DFT results

monoclinic ZrO2 (P21/c), Cl on O's site next to Nb on Zr's site, charge 0, spin 1, on the O site with 3 Zr at a mean 2.09 Å, about C1 symmetry, nucleus: Zr with 6 O at 2.04 to 2.26 Å and 1 Cl at 2.62 Å, 3.6 Å from the atom with the most spin
functional: HSE06 hybrid DFT
remark: not checked against measurements
quadrupole coupling eQVzz/h of ⁹¹Zr: -38.1 MHz
field-gradient asymmetry η: 0.84